DFT results

Formula & Space group & System & Functional & Remark & Result \\
\hline
Nb$_2$CS MAX phase & - & r2SCAN structure & DFT-HSE06 & - & Sharvin conductance per unit area through the (0001) plane 0.319 ×10¹⁵ S/m²; Sharvin conductance per unit area through the (10-10) plane 0.734 ×10¹⁵ S/m²; Sharvin conductance per unit area through the (11-20) plane 0.723 ×10¹⁵ S/m²; Sharvin conductance per unit area through the (10-11) plane 0.721 ×10¹⁵ S/m² \\
hexagonal ReB2 & P63/mmc & r2SCAN structure & r2SCAN + SOC & - & Sharvin conductance per unit area through the (0001) plane 0.892 ×10¹⁵ S/m²; Sharvin conductance per unit area through the (10-10) plane 0.464 ×10¹⁵ S/m²; Sharvin conductance per unit area through the (11-20) plane 0.456 ×10¹⁵ S/m²; Sharvin conductance per unit area through the (10-11) plane 0.573 ×10¹⁵ S/m² \\
Ba$_2$Pd$_5$Ge$_4$ & Cmce & r2SCAN structure, axes c < a < b & DFT-HSE06 & - & Sharvin conductance per unit area through the (001) plane 0.311 ×10¹⁵ S/m²; Sharvin conductance per unit area through the (100) plane 0.246 ×10¹⁵ S/m²; Sharvin conductance per unit area through the (010) plane 0.196 ×10¹⁵ S/m²; Sharvin conductance per unit area through the (110) plane 0.231 ×10¹⁵ S/m²; Sharvin conductance per unit area through the (101) plane 0.305 ×10¹⁵ S/m²; Sharvin conductance per unit area through the (011) plane 0.295 ×10¹⁵ S/m² \\
MgPd2 & Pnma & r2SCAN structure, axes b < a < c & r2SCAN + SOC & - & Sharvin conductance per unit area through the (111) plane 0.395 ×10¹⁵ S/m² \\
LiAg$_2$Ge & Fm-3m & r2SCAN structure & r2SCAN + SOC & - & Sharvin conductance per unit area through the (001) plane 0.637 ×10¹⁵ S/m²; Sharvin conductance per unit area through the (110) plane 0.632 ×10¹⁵ S/m²; Sharvin conductance per unit area through the (111) plane 0.640 ×10¹⁵ S/m² \\
MnP-type PtGe & Pnma & r2SCAN structure, axes b < a < c & LAK & - & Sharvin conductance per unit area through the (001) plane 0.381 ×10¹⁵ S/m²; Sharvin conductance per unit area through the (100) plane 0.389 ×10¹⁵ S/m²; Sharvin conductance per unit area through the (010) plane 0.425 ×10¹⁵ S/m²; Sharvin conductance per unit area through the (110) plane 0.426 ×10¹⁵ S/m²; Sharvin conductance per unit area through the (101) plane 0.405 ×10¹⁵ S/m²; Sharvin conductance per unit area through the (011) plane 0.423 ×10¹⁵ S/m² \\
Mg & Im-3m & - & RPBE & not checked against measurements; the lattice has imaginary phonons at 295 K in one or more functionals & Sharvin conductance per unit area through the (001) plane 0.853 ×10¹⁵ S/m²; Sharvin conductance per unit area through the (110) plane 0.870 ×10¹⁵ S/m²; Sharvin conductance per unit area through the (111) plane 0.879 ×10¹⁵ S/m²; average Sharvin conductance per unit area over all plane orientations 0.872 ×10¹⁵ S/m² \\
RhBi3 & Pnma & r2SCAN structure, axes b < a < c & DFT-HSE06 & without dispersion, so weakly bound layers or chains may lie too far apart & Sharvin conductance per unit area through the (001) plane 0.285 ×10¹⁵ S/m²; Sharvin conductance per unit area through the (100) plane 0.266 ×10¹⁵ S/m²; Sharvin conductance per unit area through the (010) plane 0.418 ×10¹⁵ S/m²; Sharvin conductance per unit area through the (110) plane 0.399 ×10¹⁵ S/m²; Sharvin conductance per unit area through the (101) plane 0.283 ×10¹⁵ S/m²; Sharvin conductance per unit area through the (011) plane 0.403 ×10¹⁵ S/m² \\
ScCoB4 & Pbam & r2SCAN structure, axes c < a < b & DFT-HSE06 & - & Sharvin conductance per unit area through the (111) plane 0.420 ×10¹⁵ S/m² \\
TaZn2 & P63/mmc & r2SCAN structure & DFT-PBEsol & - & Sharvin conductance per unit area through the (0001) plane 0.312 ×10¹⁵ S/m²; Sharvin conductance per unit area through the (10-10) plane 0.236 ×10¹⁵ S/m²; Sharvin conductance per unit area through the (11-20) plane 0.232 ×10¹⁵ S/m²; Sharvin conductance per unit area through the (10-11) plane 0.254 ×10¹⁵ S/m² \\
Pd5ZnP & P4/mmm & - & DFT-r2SCAN & not checked against measurements & Sharvin conductance per unit area through the (001) plane 0.548 ×10¹⁵ S/m²; Sharvin conductance per unit area through the (100) plane 0.419 ×10¹⁵ S/m²; Sharvin conductance per unit area through the (110) plane 0.460 ×10¹⁵ S/m²; Sharvin conductance per unit area through the (101) plane 0.484 ×10¹⁵ S/m²; Sharvin conductance per unit area through the (111) plane 0.485 ×10¹⁵ S/m²; average Sharvin conductance per unit area over all plane orientations 0.492 ×10¹⁵ S/m² \\
La$_2$Te$_5$ & Cmcm & r2SCAN structure, axes a < c < b & DFT-PBEsol & without dispersion, so weakly bound layers or chains may lie too far apart & Sharvin conductance per unit area through the (111) plane 0.348 ×10¹⁵ S/m² \\
SrAl$_2$H$_2$ & P-3m1 & r2SCAN structure & LAK & its Fermi surface is small, so slight doping could change this greatly & Sharvin conductance per unit area through the (0001) plane 0.0354 ×10¹⁵ S/m²; Sharvin conductance per unit area through the (10-10) plane 0.0434 ×10¹⁵ S/m²; Sharvin conductance per unit area through the (11-20) plane 0.0433 ×10¹⁵ S/m²; Sharvin conductance per unit area through the (10-11) plane 0.0407 ×10¹⁵ S/m² \\
LuRhIn & Pnma & r2SCAN structure, axes b < a < c & DFT-PBEsol & - & Sharvin conductance per unit area through the (001) plane 0.264 ×10¹⁵ S/m²; Sharvin conductance per unit area through the (100) plane 0.410 ×10¹⁵ S/m²; Sharvin conductance per unit area through the (010) plane 0.556 ×10¹⁵ S/m²; Sharvin conductance per unit area through the (110) plane 0.536 ×10¹⁵ S/m²; Sharvin conductance per unit area through the (101) plane 0.362 ×10¹⁵ S/m²; Sharvin conductance per unit area through the (011) plane 0.514 ×10¹⁵ S/m² \\
beta-MoB & Cmcm & - & LAK & not checked against measurements & Sharvin conductance per unit area through the (111) plane 1.04 ×10¹⁵ S/m²; average Sharvin conductance per unit area over all plane orientations 1.02 ×10¹⁵ S/m² \\
Ti3Rh2In3 & P-62m & r2SCAN structure & DFT-r2SCAN & - & Sharvin conductance per unit area through the (0001) plane 0.379 ×10¹⁵ S/m²; Sharvin conductance per unit area through the (10-10) plane 0.193 ×10¹⁵ S/m²; Sharvin conductance per unit area through the (11-20) plane 0.189 ×10¹⁵ S/m²; Sharvin conductance per unit area through the (10-11) plane 0.354 ×10¹⁵ S/m² \\
Ca$_4$Ni$_4$Ge$_3$ & Cmcm & r2SCAN structure, axes a < b < c & r2SCAN + SOC & - & Sharvin conductance per unit area through the (111) plane 0.475 ×10¹⁵ S/m² \\
LuAlB$_4$ & Cmmm & r2SCAN structure, axes c < a < b & LAK & - & Sharvin conductance per unit area through the (001) plane 0.498 ×10¹⁵ S/m²; Sharvin conductance per unit area through the (100) plane 0.268 ×10¹⁵ S/m²; Sharvin conductance per unit area through the (010) plane 0.222 ×10¹⁵ S/m²; Sharvin conductance per unit area through the (110) plane 0.267 ×10¹⁵ S/m²; Sharvin conductance per unit area through the (101) plane 0.464 ×10¹⁵ S/m²; Sharvin conductance per unit area through the (011) plane 0.473 ×10¹⁵ S/m² \\
D8m W$_5$Si$_3$ & - & - & RPBE & not checked against measurements & Sharvin conductance per unit area through the (001) plane 0.427 ×10¹⁵ S/m²; Sharvin conductance per unit area through the (100) plane 0.493 ×10¹⁵ S/m²; Sharvin conductance per unit area through the (110) plane 0.470 ×10¹⁵ S/m²; Sharvin conductance per unit area through the (101) plane 0.456 ×10¹⁵ S/m²; Sharvin conductance per unit area through the (111) plane 0.463 ×10¹⁵ S/m²; average Sharvin conductance per unit area over all plane orientations 0.475 ×10¹⁵ S/m² \\
Zr$_3$O & R32 & r2SCAN structure & DFT-HSE06 & - & Sharvin conductance per unit area through the (0001) plane 0.205 ×10¹⁵ S/m²; Sharvin conductance per unit area through the (10-10) plane 0.127 ×10¹⁵ S/m²; Sharvin conductance per unit area through the (11-20) plane 0.127 ×10¹⁵ S/m²; Sharvin conductance per unit area through the (10-11) plane 0.131 ×10¹⁵ S/m² \\
MgGa & I4$_1$/a & r2SCAN structure & DFT-r2SCAN & - & Sharvin conductance per unit area through the (001) plane 0.374 ×10¹⁵ S/m²; Sharvin conductance per unit area through the (100) plane 0.499 ×10¹⁵ S/m²; Sharvin conductance per unit area through the (110) plane 0.500 ×10¹⁵ S/m²; Sharvin conductance per unit area through the (101) plane 0.394 ×10¹⁵ S/m²; Sharvin conductance per unit area through the (111) plane 0.407 ×10¹⁵ S/m² \\
Cd3In & Pm-3m & - & DFT-HSE06 & not checked against measurements; the lattice has imaginary phonons at 295 K in one or more functionals & Sharvin conductance per unit area through the (001) plane 0.896 ×10¹⁵ S/m²; Sharvin conductance per unit area through the (110) plane 0.891 ×10¹⁵ S/m²; Sharvin conductance per unit area through the (111) plane 0.876 ×10¹⁵ S/m²; average Sharvin conductance per unit area over all plane orientations 0.887 ×10¹⁵ S/m² \\
L12 Ni$_3$Sn & Pm-3m & r2SCAN structure & DFT-r2SCAN & - & Sharvin conductance per unit area through the (001) plane 0.227 ×10¹⁵ S/m²; Sharvin conductance per unit area through the (110) plane 0.251 ×10¹⁵ S/m²; Sharvin conductance per unit area through the (111) plane 0.251 ×10¹⁵ S/m² \\
ScRe$_2$ & P6$_3$/mmc & r2SCAN structure & r2SCAN + SOC & - & Sharvin conductance per unit area through the (0001) plane 0.535 ×10¹⁵ S/m²; Sharvin conductance per unit area through the (10-10) plane 0.495 ×10¹⁵ S/m²; Sharvin conductance per unit area through the (11-20) plane 0.505 ×10¹⁵ S/m²; Sharvin conductance per unit area through the (10-11) plane 0.530 ×10¹⁵ S/m² \\